Simulation summary

Crystal  Space group  Case  Theory  Remark  Result
Ni5GeSi (312) surface  No. 123  non-spin-polarized  DFT-r2SCAN  -  surface formation energy 2.05 J m-2
gadolinium indium bromide (GdInBr6)  No. 5  -  r2SCAN+rVV10  the magnetic order is undecided  maximum local moment m_max 6.97 Bohr magnetons; spontaneous magnetization 0.31 T; energy change from FM to the most stable non-FM ordering 0.0 meV per magnetic atom
BeCdGe2As4  I-4  -  r2SCAN+rVV10  -  incompressibility 70 GPa
strontium vanadium nitride (Sr2VN3)  No. 15  -  r2SCAN+rVV10, without spin-orbit coupling, averaged at 300 K, over all directions  -  direction-averaged hole mass 1.61 m_e